Simulation summary

| crystal | space group | case | functional | remark | formation energy with the Fermi level at midgap [eV] | favoured charge state with the Fermi energy at the middle of the band gap [e] |
|---|---|---|---|---|---|---|
| aluminum antimonide | - | P_Sb center, Δμ_i = 0 for all elements, relative to the elemental phases | r²SCAN+rVV10 with HSE06 band edges | not checked against measurements | -0.55 | 0.00 |
| yttrium aluminum nitride YAl3N4 | Cm, monoclinic | La_Al center, atomically ordered alloy, substitution at the 2a Wyckoff site, 4 neighbouring N atoms, average site–N distance 1.96 Å, atoms exchanged with the pure elements | r²SCAN with HSE06 band edges | not converged with the cell's size; not checked against measurements | 0.57 | 0.00 |
| indium gallium zinc oxide | R3m, rhombohedral | P_In center, Δμ_i = 0 for all elements, relative to the elemental phases | r²SCAN with HSE06 band edges | not checked against measurements | -0.22 | 2 |
| HZO | P21, monoclinic | Na_Zr center, ordered alloy, elemental reference states for all atomic chemical potentials | rev-vdW-DF2 with HSE06 band edges | not checked against measurements | 6.51 | -3 |